| Formula | Symmetry | System | Theory | Remark | me* [m0] | experiment |
|---|---|---|---|---|---|---|
| monoclinic SnCO4 | C2/m, No. 12 | - | r2SCAN | - | 0.51 | - |
| tetragonal SrAl2HfO6 | P4/mmm, No. 123 | - | PBE | - | 0.58 | - |
| rhombohedral CdZn4S5 | R3m, No. 160 | - | PBE | - | 0.17 | - |
| tetragonal Pb2WMoO8 | I-4, No. 82 | -1.5% biaxial strain parallel to (100) | optB88-vdW | doubtful | 1.14 | - |
| trigonal ScInAl2O6 | P-3m1, No. 164 | 3 GPa | TPSS | - | 0.43 | - |
| trigonal ZrSiC2 | P3m1, No. 156 | P3m1-ordered, unlike-pair fraction 38% | rSCAN | - | 0.95 | - |
| wurtzite magnesium telluride | - | -1.5% biaxial strain parallel to (10-10) | r2SCAN+SOC | - | 0.19 | - |
| trigonal Ga4PAs3 | P3m1, No. 156 | - | PBE | - | 0.04 | GaP0.25As0.75 (alloy, F-43m): electron mass 0.15 m_e (5.7e+18 carriers per cm³, 300 K, n-type, reflectivity and Faraday rotation) |
| LaH2F | P4/mmm | - | PBE | - | 0.85 | - |
| orthorhombic antimony selenide | Pnma, No. 62 | - | r2SCAN+D3(BJ) | - | 0.18 | electron mass 2.2 m_e |
| tetragonal NaAlTe2 | I4/mcm, No. 140 | 1 GPa | PBEsol | - | 0.27 | - |
| monoclinic Sc4InB2N7 | Cm, No. 8 | - | PBE | - | 0.66 | - |
| Ga2AlN3 | Cm | -1.5% biaxial strain in the (001) plane | PBEsol | - | 0.23 | - |
| cubic strontium hafnate | - | - | PBEsol | - | 0.46 | - |
| Ba2ScSbO6 | P4/mmm | - | r2SCAN | - | 0.39 | - |
| monoclinic WO3 | P21/c | +0.8% uniaxial strain along [001] | revTPSS | doubtful: the cells may differ in a second way, such as a distortion that only some of them made, so their differences needn't come from the stated change | 0.37 | unstrained WO3 (P21/c): electron mass 0.9 m_e (298 K, approximate value) |
| CsPbClBr2 | P4/mmm | - | PBEsol | - | 0.22 | - |
| Al2ScInN4 | R3m | - | r2SCAN | - | 0.62 | - |
| tetragonal KScTi2O6 | I-42m, No. 121 | 12 GPa | PBE | - | 1.21 | - |
| cubic barium titanate | - | uniaxial strain ε = +0.5% along [110] | PBEsol | - | 0.57 | unstrained BaTiO3 (phase not stated): electron mass 10 m_e (smallest effective mass, slightly oxygen-deficient) |
| tetragonal SiGe | I-4m2, No. 119 | -0.8% biaxial strain parallel to (001) | GLLB-SC | - | 0.27 | - |
| alpha-lithium aluminate | R-3m, No. 166 | - | PBE+D4 | - | 0.51 | - |
| rhombohedral Mg2GeSiO6 | R3, No. 146 | +1% biaxial strain parallel to (0001) | PBE | - | 0.39 | - |
| BaCdAsF | P4/nmm | +2% uniaxial strain along [001] | r2SCAN | - | 0.26 | - |
| orthorhombic SrSnS2 | Pmm2, No. 25 | - | PW91 | - | 0.21 | - |
| monoclinic Sn2Pb3SeTe4 | Cm, No. 8 | - | PBE | doubtful: the gap is so narrow that the bands may be inverted | 0.30 | - |
| WMoS2Se2 | P-3m1 | - | r2SCAN+D3(BJ) | - | 0.69 | - |
| Li2PCl5 | I4/m | - | LDA | doubtful | 0.18 | - |
| rhombohedral La3LuO6 | R-3, No. 148 | - | PBE | - | 0.59 | - |
| hexagonal K6ZnSe4 | P63mc, No. 186 | - | r2SCAN | - | 0.32 | - |
| rhombohedral Sc2InGaO6 | R32, No. 155 | R32-ordered, unlike-pair fraction 100% | PBE | - | 0.38 | - |
| monoclinic InGaAl2O6 | Cm, No. 8 | - | LDA | - | 0.30 | - |